First-principles data

r²SCAN ΔSCF on r²SCAN+rVV10 geometries run on α-cristobalite SiO2(101) surface with 4.9 single silanol groups per nm², C atom (in C16H41N4Nb; bonded to N and 3 C) of reacted Nb(NtBu)(NEt2)3 (turned into C16H41N4Nb (with H2 from the slab, on O)), at a coverage of 0.61/nm² (remark: its lab check passed, but had no case like this; other products may be lower) finished: C 1s XPS binding energy referred to the vacuum level of the surface before adsorption and calibrated to a single measured peak = 291.60 eV